Computed values

r2SCAN meta-GGA predicts that a Zn atom (bonded to 5 O; 2.76 Å from the defect) at interstitial H (charge -1; as H on metal; nearest metals Zn at 1.7 Å, In at 1.8 Å, Zn at 2.8 Å, In at 2.8 Å and Ga at 2.9 Å) in InGaZnO4 with an amorphous structure (remark: such values missed their lab check; a learned potential made the glass; usually not the lowest form at this charge) has a quadrupole coupling C_Q of ⁶⁷Zn of -11.7 MHz and a field-gradient asymmetry η of 0.76.